DFT results

Within PBE, H incorporated on the O sublattice (HO) in CsO6Os2 (space group I4_1/amd, No. 141) (1 in 24) is found to have an electronic density of states near the Fermi level (within about 0.4 eV) of 0.548 states/eV per atom.
Within revPBE, face-centered cubic gold is found to have an electronic density of states near the Fermi level (within about 0.2 eV) of 0.241 states/eV per atom and an average Fermi velocity of 16.31 10⁵ m/s.